Simulation summary

Pd_4/GaAs(110) (clean surface), most stable flat-lying geometry by r²SCAN+rVV10 (remark: an atom lies within the surface; the flat form isn't level) => shortest Pd-Pd distance within the cluster 2.73 Å, shortest distance to a surface Ga atom 2.39 Å, net Bader charge on the cluster -0.90 e, net Hirshfeld spin moment on the cluster 0.0 μB, adhesion energy against the free cluster frozen in this shape (positive if bound) 11.65 eV